{"compound": "antiperovskite SnSr₃O", "method": "GAM", "cell volume per atom [Å3/atom]": 29}